Computed values

When monoclinic Mn3Fe3Ga2 [C2/m] is calculated with PET-OMat-S (machine-learned potential), the K0 is 142 GPa. When rhombohedral ScAl3O6 [R3] is calculated with MACE-MPA-0+D3(BJ) (machine-learned potential), the K0 is 212 GPa. We ran rigid-ion Morse (force field) on rhombohedral CaMgFe4O8 [R3m] and found that its K0 is 174 GPa. When monoclinic HfZrNiP [Pm] is calculated with MACE-MPA-0 (machine-learned potential), the K0 is 151 GPa. We ran PET-OMat-S (machine-learned potential) on TaNbC2 [P-6m2] and found that its K0 is 272 GPa. We ran SevenNet-0 (machine-learned potential) on HfMnCo [Imma] (remark: not the ground state) and found that its K0 is 141 GPa. When Y6AlGaN8 [C2/m] is calculated with SevenNet-l3i5 (machine-learned potential), the K0 is 174 GPa. When trigonal Hg2Zn2S3Se [P3m1] is calculated with PET-OMat-S (machine-learned potential), the K0 is 54 GPa. When trigonal In5GaN6 [P31m] is calculated with PET-OMat-S (machine-learned potential), the K0 is 125 GPa. We ran PBEsol on rhombohedral ordered Mg0.5Cd0.5Se [R-3m] (keeping the MgZnSe2 lattice) and found that its K0 is 105 GPa. When monoclinic ordered Ga0.875In0.125As [Pm] is calculated with MACE-MPA-0 (machine-learned potential), the K0 is 60 GPa. We ran PBE on trigonal Cd3SeTe2 [P3m1] and found that its K0 is 38 GPa. When orthorhombic InGaPSb [Pmm2] is calculated with LDA, the K0 is 62 GPa. When CsRbLu2Se4 [P-1] (P-1 order) is calculated with SevenNet-l3i5 (machine-learned potential), the K0 is 35 GPa. When hexagonal ordered Hg0.5Zn0.5Se [P63mc] is calculated with Stillinger-Weber (force field), the K0 is 59 GPa. We ran MACE-MPA-0 (machine-learned potential) on Ti2IrCo5 [Amm2] and found that its K0 is 187 GPa.